| formula | case | method | remark | IR intensity per cell summed over both in-plane directions [km/mol] |
|---|---|---|---|---|
| OH-terminated α-cristobalite SiO2(101) with 4.9 single Si-OH groups per nm² | band of the bend of OH bonded to Si (mixed with the Si-O stretch of OH bonded to Si; motion of the slab's own bonds; the lower in wavenumber of 2 such; 3 modes per cell) at the reacting site after the step O-HfCl3* + glycol → O-HfCl2(OCH2CH2OH)* + HCl (earlier: HfCl4 binds at O-H and loses Cl as HCl), computational cell 1.6 nm² in area | DFT-PBEsol | not checked against measurements; another conformer than in r2SCAN+rVV10; the product may have lower forms; rough, from few k-points | 230 |